W4VSi10 in Fmmm, neutral missing W atom (site 2 of 2), 45-atom cell / rev-vdW-DF2 / mean density of states in a window of roughly ±0.4 eV centred on EF: 0.255 states/eV per atom
Pt6ZnSb in P4/mmm / r²SCAN / mean density of states in a window of roughly ±0.4 eV centred on EF: 0.480 states/eV per atom
Ga2Pd3Hf in P-3m1, neutral missing Ga atom (next to 6 Hf and 8 Pd), 36-atom cell / rMS-RPBEl / mean density of states in a window of roughly ±0.4 eV centred on EF: 0.436 states/eV per atom
Ni6In2C in Fm-3m, neutral C interstitial, 36-atom cell / LDA / mean density of states in a window of roughly ±0.4 eV centred on EF: 0.578 states/eV per atom